DFT results

monoclinic hafnia (P2₁/c), substitutional C on the O site (CO), on the O site with 4 Hf neighbours at a mean 2.20 Å, net spin 1 μB at charge -1 and 0 μB at charge -2
functional: DD-r2SCAN
remark: one charge is never the lowest (negative U); the host also self-traps holes; such values missed their lab check
vertical emission energy if radiative (hole capture at charge -2): 2.52 eV
vertical photoionization energy (hole release from charge -1): 4.54 eV

diamond cubic Si (Fd-3m), Co on Si's site, net spin 2 μB at charge -1 and 3 μB at charge -2
functional: DFT-HSE06
remark: such energies were too low in their lab check
vertical emission energy if radiative (electron capture at charge -1): 0.11 eV
vertical photoionization energy (electron release from charge -2): 0.34 eV
vertical emission energy if radiative (hole capture at charge -2): 0.80 eV
vertical photoionization energy (hole release from charge -1): 1.04 eV

beta-silicon nitride (P6₃/m), N-on-Si antisite defect (NSi), net spin 1 μB at charge 0 and 0 μB at charge -1, in a metastable form at charge -1
functional: HISS
remark: such values missed their lab check
vertical emission energy if radiative (electron capture at charge 0): 3.16 eV
vertical photoionization energy (electron release from charge -1): 4.64 eV
vertical emission energy if radiative (hole capture at charge -1): 1.99 eV
vertical photoionization energy (hole release from charge 0): 3.46 eV

4H-SiC (P63mc), vacancy of C next to a vacancy of Si, on the hexagonal site of Si and the quasi-cubic site of C, net spin 1 μB at charge +1 and 2 μB at charge 0
functional: HISS
remark: the spin is unsure; may be a broken-symmetry spin state; such values missed their lab check
vertical emission energy if radiative (electron capture at charge +1): 1.85 eV
vertical photoionization energy (electron release from charge 0): 2.43 eV
vertical emission energy if radiative (hole capture at charge 0): 1.25 eV
vertical photoionization energy (hole release from charge +1): 1.83 eV